DFT results

Within DFT-HSE06, NiS2 in P21/c is found to have a computed electronic band gap of 1.39 eV. As measured, NiS2 (vaesite, Pa-3) has a band gap of 0.3 eV (300 K, approximate value). HgIr2O6 in C2/m was studied in DFT-r2SCAN, where its heat of formation equals -0.66 eV/atom.